Zr3PtAl2N [Fd-3m]; GGA-PBEsol; ΔHf -1.27 eV atom⁻¹
tetragonal barium tin phosphide (BaSnP2) [I-42d]; HSE06+D3; ΔHf -0.69 eV atom⁻¹
hexagonal SmHS [P63/mmc]; r2SCANh; ΔHf -1.83 eV atom⁻¹
tetragonal Na3BaNiBi5 intermetallic [P4/nmm]; r2SCAN+rVV10; ΔHf -0.43 eV atom⁻¹
zinc-blende silver iodide; r2SCAN+rVV10; ΔHf -0.25 eV atom⁻¹ [experimental value: formation enthalpy -14.91 kcal/mol (zinc blende (γ))]
NaRhGeO4 [P4122]; r²SCAN; ΔHf -1.58 eV atom⁻¹
rhombohedral lithium platinum germanide (Li2PtGe2) [R-3m]; r²SCAN; ΔHf -0.49 eV atom⁻¹
monoclinic magnesium nickel oxide (MgNi3O6) [C2/m]; r²SCAN; ΔHf -1.39 eV atom⁻¹
orthorhombic nickel germanide (Ni3Ge2) [Pnma]; r²SCAN; ΔHf -0.27 eV atom⁻¹
C14 Laves phase KAu2; r²SCAN; ΔHf -0.34 eV atom⁻¹
tetragonal TiMoRe2 intermetallic [I4/mmm]; r²SCAN; ΔHf -0.34 eV atom⁻¹
Na2SeS4 [Pnma]; r²SCAN; ΔHf -0.57 eV atom⁻¹
tetragonal magnesium beryllium sulfide (MgBeS2) [I-42d]; HSE; ΔHf -1.33 eV atom⁻¹
triclinic KN3H [P1]; HSE; ΔHf -0.13 eV atom⁻¹
bromellite (beryllium oxide); r²SCAN; ΔHf -2.98 eV atom⁻¹ [experimental value: formation enthalpy -145.4 kcal/mol (α, 298 K)]
monoclinic titanium niobium oxide (TiNb2O) [C2]; r2SCAN+rVV10; ΔHf -1.38 eV atom⁻¹
rhombohedral La3Y9Sc7Al12SbO48 [R3]; r²SCAN; ΔHf -3.59 eV atom⁻¹
tetragonal TaNb5Sn2 intermetallic [P42/mcm]; r²SCAN; ΔHf -0.21 eV atom⁻¹
orthorhombic cesium hafnium oxide (Cs2HfO3) [Cmcm]; r²SCAN; ΔHf -2.70 eV atom⁻¹
cubic LiRuGa2 intermetallic [Fm-3m]; r²SCAN; ΔHf -0.36 eV atom⁻¹
tetragonal La3Ag intermetallic [P4/mmm]; r²SCAN; ΔHf -0.12 eV atom⁻¹
rhombohedral barium terbium oxide (Ba3Tb4O9) [R32]; r²SCAN; ΔHf -3.45 eV atom⁻¹
RbBa4Zr4N8F [P4/nmm]; r²SCAN; ΔHf -1.59 eV atom⁻¹
tetragonal zinc gallium oxide (Zn3GaO4) [I-42m]; r²SCAN; ΔHf -1.56 eV atom⁻¹